Task: estimate the Boltzmann equation in PET-MAD, on a structure that the potential relaxed and DFT didn't result for monoclinic Pt2O3F2 [No. 12] (temperature: 300).
Answer: mean lattice thermal conductivity at 300 K by the Boltzmann equation in a learned potential 30.55 W/(m K), lattice thermal conductivity in its best direction at 300 K by the Boltzmann equation in a learned potential 71.71 W/(m K), lattice thermal conductivity in its worst direction at 300 K by the Boltzmann equation in a learned potential 6.95 W/(m K), ratio of the best direction's lattice thermal conductivity to the worst's at 300 K by the Boltzmann equation in a learned potential 10.32, mean lattice thermal conductivity with one isotope of each element at 300 K by the Boltzmann equation in a learned potential 30.94 W/(m K) and mean width of the phonons, as a share of their frequency, at 300 K by the Boltzmann equation in a learned potential 0.7 %

Q: What does Boltzmann equation in PET-MAD, on a structure that the potential relaxed and DFT didn't give for orthorhombic digallium trisulfide (Ga2S3) [No. 44] (temperature: 300)?
A: The mean lattice thermal conductivity at 300 K by the Boltzmann equation in a learned potential is 13.34 W/(m K), the lattice thermal conductivity in its best direction at 300 K by the Boltzmann equation in a learned potential is 21.11 W/(m K), the lattice thermal conductivity in its worst direction at 300 K by the Boltzmann equation in a learned potential is 8.83 W/(m K), the ratio of the best direction's lattice thermal conductivity to the worst's at 300 K by the Boltzmann equation in a learned potential is 2.39, the mean lattice thermal conductivity with one isotope of each element at 300 K by the Boltzmann equation in a learned potential is 13.59 W/(m K) and the mean width of the phonons, as a share of their frequency, at 300 K by the Boltzmann equation in a learned potential is 0.9 %.

Q: What does Boltzmann equation in PET-MAD, on a structure that the potential relaxed and DFT didn't give for Cs2Zn10P3I13 [Cm] (temperature: 300)?
A: The mean lattice thermal conductivity at 300 K by the Boltzmann equation in a learned potential is 0.29 W/(m K), the lattice thermal conductivity in its best direction at 300 K by the Boltzmann equation in a learned potential is 0.31 W/(m K), the lattice thermal conductivity in its worst direction at 300 K by the Boltzmann equation in a learned potential is 0.27 W/(m K), the ratio of the best direction's lattice thermal conductivity to the worst's at 300 K by the Boltzmann equation in a learned potential is 1.11, the mean lattice thermal conductivity with one isotope of each element at 300 K by the Boltzmann equation in a learned potential is 0.30 W/(m K) and the mean width of the phonons, as a share of their frequency, at 300 K by the Boltzmann equation in a learned potential is 4.9 %.

Q: What does Boltzmann equation in PET-MAD, on a structure that the potential relaxed and DFT didn't give for trigonal beryllium chromium oxide (Be3CrO6) [No. 157] (temperature: 300)?
A: The mean lattice thermal conductivity at 300 K by the Boltzmann equation in a learned potential is 8.98 W/(m K), the lattice thermal conductivity in its best direction at 300 K by the Boltzmann equation in a learned potential is 9.06 W/(m K), the lattice thermal conductivity in its worst direction at 300 K by the Boltzmann equation in a learned potential is 8.94 W/(m K), the ratio of the best direction's lattice thermal conductivity to the worst's at 300 K by the Boltzmann equation in a learned potential is 1.01, the mean lattice thermal conductivity with one isotope of each element at 300 K by the Boltzmann equation in a learned potential is 9.01 W/(m K) and the mean width of the phonons, as a share of their frequency, at 300 K by the Boltzmann equation in a learned potential is 2.9 %.

Task: estimate the Boltzmann equation in PET-MAD, on a structure that the potential relaxed and DFT didn't result for tetragonal CaZnAsF [No. 129] (temperature: 300).
Answer: mean lattice thermal conductivity at 300 K by the Boltzmann equation in a learned potential 2.91 W/(m K), lattice thermal conductivity in its best direction at 300 K by the Boltzmann equation in a learned potential 3.46 W/(m K), lattice thermal conductivity in its worst direction at 300 K by the Boltzmann equation in a learned potential 1.81 W/(m K), ratio of the best direction's lattice thermal conductivity to the worst's at 300 K by the Boltzmann equation in a learned potential 1.91, mean lattice thermal conductivity with one isotope of each element at 300 K by the Boltzmann equation in a learned potential 2.92 W/(m K) and mean width of the phonons, as a share of their frequency, at 300 K by the Boltzmann equation in a learned potential 3.0 %

Q: What does Boltzmann equation in PET-MAD, on a structure that the potential relaxed and DFT didn't give for orthorhombic rubidium palladium sulfide (Rb2Pd3S4) [No. 70] (temperature: 300)?
A: The mean lattice thermal conductivity at 300 K by the Boltzmann equation in a learned potential is 1.51 W/(m K), the lattice thermal conductivity in its best direction at 300 K by the Boltzmann equation in a learned potential is 2.10 W/(m K), the lattice thermal conductivity in its worst direction at 300 K by the Boltzmann equation in a learned potential is 0.34 W/(m K), the ratio of the best direction's lattice thermal conductivity to the worst's at 300 K by the Boltzmann equation in a learned potential is 6.23, the mean lattice thermal conductivity with one isotope of each element at 300 K by the Boltzmann equation in a learned potential is 1.56 W/(m K) and the mean width of the phonons, as a share of their frequency, at 300 K by the Boltzmann equation in a learned potential is 2.0 %.

Q: What does Boltzmann equation in PET-MAD, on a structure that the potential relaxed and DFT didn't give for rhombohedral SrSnB2O6 [No. 148] (temperature: 300)?
A: The mean lattice thermal conductivity at 300 K by the Boltzmann equation in a learned potential is 5.79 W/(m K), the lattice thermal conductivity in its best direction at 300 K by the Boltzmann equation in a learned potential is 6.26 W/(m K), the lattice thermal conductivity in its worst direction at 300 K by the Boltzmann equation in a learned potential is 4.84 W/(m K), the ratio of the best direction's lattice thermal conductivity to the worst's at 300 K by the Boltzmann equation in a learned potential is 1.29, the mean lattice thermal conductivity with one isotope of each element at 300 K by the Boltzmann equation in a learned potential is 5.86 W/(m K) and the mean width of the phonons, as a share of their frequency, at 300 K by the Boltzmann equation in a learned potential is 1.8 %.

Q: What does Boltzmann equation in PET-OMat (on a structure that the potential relaxed and DFT didn't) give for dolomite-type BaSn(BO3)2 (temperature: 300)?
A: The mean lattice thermal conductivity at 300 K by the Boltzmann equation in a learned potential is 3.20 W/(m K), the lattice thermal conductivity in its best direction at 300 K by the Boltzmann equation in a learned potential is 3.60 W/(m K), the lattice thermal conductivity in its worst direction at 300 K by the Boltzmann equation in a learned potential is 2.50 W/(m K), the ratio of the best direction's lattice thermal conductivity to the worst's at 300 K by the Boltzmann equation in a learned potential is 1.42, the mean lattice thermal conductivity with one isotope of each element at 300 K by the Boltzmann equation in a learned potential is 3.30 W/(m K) and the mean width of the phonons, as a share of their frequency, at 300 K by the Boltzmann equation in a learned potential is 2.8 %.
Experiment gives it a thermal conductivity of 5.3 W/(m K) (dolomite type, ceramic).

Task: estimate the Boltzmann equation in PET-MAD, on a structure that the potential relaxed and DFT didn't result for PdO2 [P-3m1] (temperature: 300).
Answer: mean lattice thermal conductivity at 300 K by the Boltzmann equation in a learned potential 146.17 W/(m K), mean lattice thermal conductivity with one isotope of each element at 300 K by the Boltzmann equation in a learned potential 173.65 W/(m K), mean width of the phonons, as a share of their frequency, at 300 K by the Boltzmann equation in a learned potential 0.3 %, share of the lattice thermal conductivity that is tunnelling between modes at 300 K by the Boltzmann equation in a learned potential 0.0 %, share of the heat-carrying phonons' scattering that is by four-phonon collisions at 300 K by the Boltzmann equation in a learned potential 5 % and free path beyond which half of the heat is carried at 300 K by the Boltzmann equation in a learned potential 159.1 nm

Q: What does Boltzmann equation in PET-MAD (on a structure that the potential relaxed and DFT didn't) give for Ti3Ru2AgSb3 [Imm2] (temperature: 300)?
A: The mean lattice thermal conductivity at 300 K by the Boltzmann equation in a learned potential is 7.10 W/(m K), the lattice thermal conductivity in its best direction at 300 K by the Boltzmann equation in a learned potential is 8.20 W/(m K), the lattice thermal conductivity in its worst direction at 300 K by the Boltzmann equation in a learned potential is 6.30 W/(m K), the ratio of the best direction's lattice thermal conductivity to the worst's at 300 K by the Boltzmann equation in a learned potential is 1.31, the mean lattice thermal conductivity with one isotope of each element at 300 K by the Boltzmann equation in a learned potential is 7.20 W/(m K) and the mean width of the phonons, as a share of their frequency, at 300 K by the Boltzmann equation in a learned potential is 0.8 %.

Task: estimate the Boltzmann equation in PET-MAD, on a structure that the potential relaxed and DFT didn't result for SrHgSn2O6 [Pmn21] (temperature: 300).
Answer: mean lattice thermal conductivity at 300 K by the Boltzmann equation in a learned potential 2.02 W/(m K), lattice thermal conductivity in its best direction at 300 K by the Boltzmann equation in a learned potential 2.20 W/(m K), lattice thermal conductivity in its worst direction at 300 K by the Boltzmann equation in a learned potential 1.87 W/(m K), ratio of the best direction's lattice thermal conductivity to the worst's at 300 K by the Boltzmann equation in a learned potential 1.17, mean lattice thermal conductivity with one isotope of each element at 300 K by the Boltzmann equation in a learned potential 2.02 W/(m K) and mean width of the phonons, as a share of their frequency, at 300 K by the Boltzmann equation in a learned potential 4.5 %

Task: estimate the Boltzmann equation in PET-MAD (on a structure that the potential relaxed and DFT didn't) result for rhombohedral titanium ruthenium antimonide (Ti2Ru3Sb2) [No. 160] (temperature: 300).
Answer: mean lattice thermal conductivity at 300 K by the Boltzmann equation in a learned potential 11.00 W/(m K), lattice thermal conductivity in its best direction at 300 K by the Boltzmann equation in a learned potential 12.10 W/(m K), lattice thermal conductivity in its worst direction at 300 K by the Boltzmann equation in a learned potential 8.90 W/(m K), ratio of the best direction's lattice thermal conductivity to the worst's at 300 K by the Boltzmann equation in a learned potential 1.37, mean lattice thermal conductivity with one isotope of each element at 300 K by the Boltzmann equation in a learned potential 11.50 W/(m K) and mean width of the phonons, as a share of their frequency, at 300 K by the Boltzmann equation in a learned potential 0.4 %

Task: estimate the Boltzmann equation in PET-MAD, on a structure that the potential relaxed and DFT didn't result for monoclinic calcium nickel oxide (Ca2Ni3O8) [No. 12] (temperature: 300).
Answer: mean lattice thermal conductivity at 300 K by the Boltzmann equation in a learned potential 15.18 W/(m K), lattice thermal conductivity in its best direction at 300 K by the Boltzmann equation in a learned potential 18.05 W/(m K), lattice thermal conductivity in its worst direction at 300 K by the Boltzmann equation in a learned potential 11.36 W/(m K), ratio of the best direction's lattice thermal conductivity to the worst's at 300 K by the Boltzmann equation in a learned potential 1.59, mean lattice thermal conductivity with one isotope of each element at 300 K by the Boltzmann equation in a learned potential 15.46 W/(m K) and mean width of the phonons, as a share of their frequency, at 300 K by the Boltzmann equation in a learned potential 0.8 %

Task: estimate the Boltzmann equation in PET-MAD, on a structure that the potential relaxed and DFT didn't result for orthorhombic Pt2GeO6 [No. 31] (temperature: 300).
Answer: mean lattice thermal conductivity at 300 K by the Boltzmann equation in a learned potential 24.07 W/(m K), lattice thermal conductivity in its best direction at 300 K by the Boltzmann equation in a learned potential 34.99 W/(m K), lattice thermal conductivity in its worst direction at 300 K by the Boltzmann equation in a learned potential 17.57 W/(m K), ratio of the best direction's lattice thermal conductivity to the worst's at 300 K by the Boltzmann equation in a learned potential 1.99, mean lattice thermal conductivity with one isotope of each element at 300 K by the Boltzmann equation in a learned potential 24.37 W/(m K) and mean width of the phonons, as a share of their frequency, at 300 K by the Boltzmann equation in a learned potential 0.9 %

Q: What does Boltzmann equation in PET-MAD, on a structure that the potential relaxed and DFT didn't give for Mg2HfTiN4 [R-3m] (temperature: 300)?
A: The mean lattice thermal conductivity at 300 K by the Boltzmann equation in a learned potential is 4.93 W/(m K), the lattice thermal conductivity in its best direction at 300 K by the Boltzmann equation in a learned potential is 6.41 W/(m K), the lattice thermal conductivity in its worst direction at 300 K by the Boltzmann equation in a learned potential is 1.96 W/(m K), the ratio of the best direction's lattice thermal conductivity to the worst's at 300 K by the Boltzmann equation in a learned potential is 3.27, the mean lattice thermal conductivity with one isotope of each element at 300 K by the Boltzmann equation in a learned potential is 5.00 W/(m K) and the mean width of the phonons, as a share of their frequency, at 300 K by the Boltzmann equation in a learned potential is 7.3 %.

Q: What does Boltzmann equation in PET-MAD, on a structure that the potential relaxed and DFT didn't give for rhombohedral lanthanum protactinium oxide (LaPaO4) [No. 166] (temperature: 300)?
A: The mean lattice thermal conductivity at 300 K by the Boltzmann equation in a learned potential is 5.29 W/(m K), the lattice thermal conductivity in its best direction at 300 K by the Boltzmann equation in a learned potential is 6.60 W/(m K), the lattice thermal conductivity in its worst direction at 300 K by the Boltzmann equation in a learned potential is 4.64 W/(m K), the ratio of the best direction's lattice thermal conductivity to the worst's at 300 K by the Boltzmann equation in a learned potential is 1.42, the mean lattice thermal conductivity with one isotope of each element at 300 K by the Boltzmann equation in a learned potential is 5.29 W/(m K) and the mean width of the phonons, as a share of their frequency, at 300 K by the Boltzmann equation in a learned potential is 3.5 %.

Q: What does Boltzmann equation in PET-MAD, on a structure that the potential relaxed and DFT didn't give for trigonal copper cobalt aluminum oxide (Cu2CoAlO4) [No. 164] (temperature: 300, grain: 20)?
A: The mean lattice thermal conductivity at 300 K by the Boltzmann equation in a learned potential is 72.26 W/(m K), the lattice thermal conductivity in its best direction at 300 K by the Boltzmann equation in a learned potential is 74.09 W/(m K), the lattice thermal conductivity in its worst direction at 300 K by the Boltzmann equation in a learned potential is 68.61 W/(m K), the ratio of the best direction's lattice thermal conductivity to the worst's at 300 K by the Boltzmann equation in a learned potential is 1.08, the mean lattice thermal conductivity with one isotope of each element at 300 K by the Boltzmann equation in a learned potential is 73.99 W/(m K) and the mean width of the phonons, as a share of their frequency, at 300 K by the Boltzmann equation in a learned potential is 1.7 %.

Task: estimate the Boltzmann equation in PET-MAD, on a structure that the potential relaxed and DFT didn't result for NaBeB3N4 [P63/mmc] (temperature: 300).
Answer: mean lattice thermal conductivity at 300 K by the Boltzmann equation in a learned potential 16.02 W/(m K), mean lattice thermal conductivity with one isotope of each element at 300 K by the Boltzmann equation in a learned potential 17.98 W/(m K), mean width of the phonons, as a share of their frequency, at 300 K by the Boltzmann equation in a learned potential 5.0 %, share of the lattice thermal conductivity that is tunnelling between modes at 300 K by the Boltzmann equation in a learned potential 3 %, share of the heat-carrying phonons' scattering that is by four-phonon collisions at 300 K by the Boltzmann equation in a learned potential 11 % and free path beyond which half of the heat is carried at 300 K by the Boltzmann equation in a learned potential 14.7 nm

Task: estimate the Boltzmann equation in PET-OMat, on a structure that the potential relaxed and DFT didn't result for Li3VO4 [I-42m] (temperature: 300).
Answer: mean lattice thermal conductivity at 300 K by the Boltzmann equation in a learned potential 12.49 W/(m K), lattice thermal conductivity in its best direction at 300 K by the Boltzmann equation in a learned potential 12.70 W/(m K), lattice thermal conductivity in its worst direction at 300 K by the Boltzmann equation in a learned potential 12.05 W/(m K), ratio of the best direction's lattice thermal conductivity to the worst's at 300 K by the Boltzmann equation in a learned potential 1.05, mean lattice thermal conductivity with one isotope of each element at 300 K by the Boltzmann equation in a learned potential 12.61 W/(m K) and mean width of the phonons, as a share of their frequency, at 300 K by the Boltzmann equation in a learned potential 1.5 %

Task: estimate the Boltzmann equation in PET-OMat (on a structure that the potential relaxed and DFT didn't) result for half-Heusler TiPtGe [F-43m] (temperature: 300).
Answer: mean lattice thermal conductivity at 300 K by the Boltzmann equation in a learned potential 21.40 W/(m K), lattice thermal conductivity in its best direction at 300 K by the Boltzmann equation in a learned potential 21.40 W/(m K), lattice thermal conductivity in its worst direction at 300 K by the Boltzmann equation in a learned potential 21.4 W/(m K), ratio of the best direction's lattice thermal conductivity to the worst's at 300 K by the Boltzmann equation in a learned potential 1.00, mean lattice thermal conductivity with one isotope of each element at 300 K by the Boltzmann equation in a learned potential 22.10 W/(m K) and mean width of the phonons, as a share of their frequency, at 300 K by the Boltzmann equation in a learned potential 0.5 %

Q: What does Boltzmann equation in PET-MAD, on a structure that the potential relaxed and DFT didn't give for LaCuTeS [P21/c] (temperature: 300)?
A: The mean lattice thermal conductivity at 300 K by the Boltzmann equation in a learned potential is 1.69 W/(m K), the lattice thermal conductivity in its best direction at 300 K by the Boltzmann equation in a learned potential is 2.19 W/(m K), the lattice thermal conductivity in its worst direction at 300 K by the Boltzmann equation in a learned potential is 1.23 W/(m K), the ratio of the best direction's lattice thermal conductivity to the worst's at 300 K by the Boltzmann equation in a learned potential is 1.78, the mean lattice thermal conductivity with one isotope of each element at 300 K by the Boltzmann equation in a learned potential is 1.70 W/(m K) and the mean width of the phonons, as a share of their frequency, at 300 K by the Boltzmann equation in a learned potential is 2.3 %.

Q: What does Boltzmann equation in PET-MAD (on a structure that the potential relaxed and DFT didn't) give for rhombohedral barium mercury oxide (Ba2HgO3) [No. 166] (temperature: 300)?
A: The mean lattice thermal conductivity at 300 K by the Boltzmann equation in a learned potential is 2.20 W/(m K), the lattice thermal conductivity in its best direction at 300 K by the Boltzmann equation in a learned potential is 3.00 W/(m K), the lattice thermal conductivity in its worst direction at 300 K by the Boltzmann equation in a learned potential is 1.70 W/(m K), the ratio of the best direction's lattice thermal conductivity to the worst's at 300 K by the Boltzmann equation in a learned potential is 1.77, the mean lattice thermal conductivity with one isotope of each element at 300 K by the Boltzmann equation in a learned potential is 2.20 W/(m K) and the mean width of the phonons, as a share of their frequency, at 300 K by the Boltzmann equation in a learned potential is 6.9 %.

Q: What does Boltzmann equation in PET-MAD, on a structure that the potential relaxed and DFT didn't give for Ag3Y2Co9O18 [C2/m] (temperature: 300)?
A: The mean lattice thermal conductivity at 300 K by the Boltzmann equation in a learned potential is 26.03 W/(m K), the lattice thermal conductivity in its best direction at 300 K by the Boltzmann equation in a learned potential is 38.92 W/(m K), the lattice thermal conductivity in its worst direction at 300 K by the Boltzmann equation in a learned potential is 9.27 W/(m K), the ratio of the best direction's lattice thermal conductivity to the worst's at 300 K by the Boltzmann equation in a learned potential is 4.20, the mean lattice thermal conductivity with one isotope of each element at 300 K by the Boltzmann equation in a learned potential is 26.23 W/(m K) and the mean width of the phonons, as a share of their frequency, at 300 K by the Boltzmann equation in a learned potential is 0.6 %.

Task: estimate the Boltzmann equation in PET-MAD, on a structure that the potential relaxed and DFT didn't result for hexagonal NaNbTeS [No. 186] (temperature: 300).
Answer: mean lattice thermal conductivity at 300 K by the Boltzmann equation in a learned potential 8.18 W/(m K), lattice thermal conductivity in its best direction at 300 K by the Boltzmann equation in a learned potential 11.05 W/(m K), lattice thermal conductivity in its worst direction at 300 K by the Boltzmann equation in a learned potential 2.45 W/(m K), ratio of the best direction's lattice thermal conductivity to the worst's at 300 K by the Boltzmann equation in a learned potential 4.51, mean lattice thermal conductivity with one isotope of each element at 300 K by the Boltzmann equation in a learned potential 8.39 W/(m K) and mean width of the phonons, as a share of their frequency, at 300 K by the Boltzmann equation in a learned potential 1.0 %

Q: What does Boltzmann equation in PET-MAD (on a structure that the potential relaxed and DFT didn't) give for rhombohedral ordered Bi2Te2.5S0.5 [No. 166] (temperature: 300)?
A: The mean lattice thermal conductivity at 300 K by the Boltzmann equation in a learned potential is 1.40 W/(m K), the mean lattice thermal conductivity with one isotope of each element at 300 K by the Boltzmann equation in a learned potential is 1.40 W/(m K), the mean width of the phonons, as a share of their frequency, at 300 K by the Boltzmann equation in a learned potential is 4.0 % and the free path beyond which half of the heat is carried at 300 K by the Boltzmann equation in a learned potential is 27.5 nm.

Task: estimate the Boltzmann equation in PET-MAD, on a structure that the potential relaxed and DFT didn't result for orthorhombic KPtSbO4 [No. 62] (temperature: 300).
Answer: mean lattice thermal conductivity at 300 K by the Boltzmann equation in a learned potential 4.59 W/(m K), lattice thermal conductivity in its best direction at 300 K by the Boltzmann equation in a learned potential 9.98 W/(m K), lattice thermal conductivity in its worst direction at 300 K by the Boltzmann equation in a learned potential 0.75 W/(m K), ratio of the best direction's lattice thermal conductivity to the worst's at 300 K by the Boltzmann equation in a learned potential 13.32, mean lattice thermal conductivity with one isotope of each element at 300 K by the Boltzmann equation in a learned potential 4.70 W/(m K) and mean width of the phonons, as a share of their frequency, at 300 K by the Boltzmann equation in a learned potential 2.3 %

Q: What does Boltzmann equation in PET-OMat, on a structure that the potential relaxed and DFT didn't give for Ca2YbI6 [P-31m] (temperature: 300)?
A: The mean lattice thermal conductivity at 300 K by the Boltzmann equation in a learned potential is 0.86 W/(m K), the lattice thermal conductivity in its best direction at 300 K by the Boltzmann equation in a learned potential is 0.87 W/(m K), the lattice thermal conductivity in its worst direction at 300 K by the Boltzmann equation in a learned potential is 0.85 W/(m K), the ratio of the best direction's lattice thermal conductivity to the worst's at 300 K by the Boltzmann equation in a learned potential is 1.03, the mean lattice thermal conductivity with one isotope of each element at 300 K by the Boltzmann equation in a learned potential is 0.86 W/(m K) and the mean width of the phonons, as a share of their frequency, at 300 K by the Boltzmann equation in a learned potential is 2.9 %.

Task: estimate the Boltzmann equation in PET-MAD, on a structure that the potential relaxed and DFT didn't result for Ba3Br4Cl2 [Amm2] (temperature: 300).
Answer: mean lattice thermal conductivity at 300 K by the Boltzmann equation in a learned potential 0.77 W/(m K), lattice thermal conductivity in its best direction at 300 K by the Boltzmann equation in a learned potential 0.82 W/(m K), lattice thermal conductivity in its worst direction at 300 K by the Boltzmann equation in a learned potential 0.73 W/(m K), ratio of the best direction's lattice thermal conductivity to the worst's at 300 K by the Boltzmann equation in a learned potential 1.14, mean lattice thermal conductivity with one isotope of each element at 300 K by the Boltzmann equation in a learned potential 0.77 W/(m K) and mean width of the phonons, as a share of their frequency, at 300 K by the Boltzmann equation in a learned potential 3.8 %

Task: estimate the Boltzmann equation in PET-MAD, on a structure that the potential relaxed and DFT didn't result for tetragonal lithium magnesium titanium nitride (Li6MgTiN4) [No. 82] (temperature: 300).
Answer: mean lattice thermal conductivity at 300 K by the Boltzmann equation in a learned potential 6.62 W/(m K), lattice thermal conductivity in its best direction at 300 K by the Boltzmann equation in a learned potential 8.01 W/(m K), lattice thermal conductivity in its worst direction at 300 K by the Boltzmann equation in a learned potential 3.85 W/(m K), ratio of the best direction's lattice thermal conductivity to the worst's at 300 K by the Boltzmann equation in a learned potential 2.08, mean lattice thermal conductivity with one isotope of each element at 300 K by the Boltzmann equation in a learned potential 6.69 W/(m K) and mean width of the phonons, as a share of their frequency, at 300 K by the Boltzmann equation in a learned potential 4.1 %

Task: estimate the Boltzmann equation in PET-MAD, on a structure that the potential relaxed and DFT didn't result for cubic Y3PS3 [No. 214] (temperature: 300).
Answer: mean lattice thermal conductivity at 300 K by the Boltzmann equation in a learned potential 4.06 W/(m K), lattice thermal conductivity in its best direction at 300 K by the Boltzmann equation in a learned potential 4.06 W/(m K), lattice thermal conductivity in its worst direction at 300 K by the Boltzmann equation in a learned potential 4.06 W/(m K), ratio of the best direction's lattice thermal conductivity to the worst's at 300 K by the Boltzmann equation in a learned potential 1.00, mean lattice thermal conductivity with one isotope of each element at 300 K by the Boltzmann equation in a learned potential 4.06 W/(m K) and mean width of the phonons, as a share of their frequency, at 300 K by the Boltzmann equation in a learned potential 1.0 %

Q: What does Boltzmann equation in PET-MAD, on a structure that the potential relaxed and DFT didn't give for monoclinic sodium silver tin oxide (Na3AgSn2O6) [No. 12] (temperature: 300)?
A: The mean lattice thermal conductivity at 300 K by the Boltzmann equation in a learned potential is 4.20 W/(m K), the lattice thermal conductivity in its best direction at 300 K by the Boltzmann equation in a learned potential is 5.31 W/(m K), the lattice thermal conductivity in its worst direction at 300 K by the Boltzmann equation in a learned potential is 3.18 W/(m K), the ratio of the best direction's lattice thermal conductivity to the worst's at 300 K by the Boltzmann equation in a learned potential is 1.67, the mean lattice thermal conductivity with one isotope of each element at 300 K by the Boltzmann equation in a learned potential is 4.25 W/(m K) and the mean width of the phonons, as a share of their frequency, at 300 K by the Boltzmann equation in a learned potential is 2.0 %.

Task: estimate the Boltzmann equation in PET-MAD, on a structure that the potential relaxed and DFT didn't result for CaZn2As2 [P-3m1] (temperature: 300, grain: 50).
Answer: mean lattice thermal conductivity at 300 K by the Boltzmann equation in a learned potential 4.25 W/(m K), lattice thermal conductivity in its best direction at 300 K by the Boltzmann equation in a learned potential 4.81 W/(m K), lattice thermal conductivity in its worst direction at 300 K by the Boltzmann equation in a learned potential 3.12 W/(m K), ratio of the best direction's lattice thermal conductivity to the worst's at 300 K by the Boltzmann equation in a learned potential 1.54, mean lattice thermal conductivity with one isotope of each element at 300 K by the Boltzmann equation in a learned potential 4.29 W/(m K) and mean width of the phonons, as a share of their frequency, at 300 K by the Boltzmann equation in a learned potential 2.4 %